Simulation summary

crystal	symmetry	method	remark	result
In4P3As	P3m1	SevenNet-l3i5+D3(BJ) (machine-learned potential)	-	volume 26.3 A^3/atom
AlGa3In3Sb7	No. 160	DFT (r2SCAN)	without LO-TO splitting	top zone-centre optical mode 316 1/cm
Li2Zn3	No. 164	PET-MAD-S 1.6 (machine-learned potential)	without LO-TO splitting	top zone-centre optical mode 431 1/cm
ScBrI2	P21/m	hybrid DFT (HSE06)	doubtful	electron band mass 1.02 m_0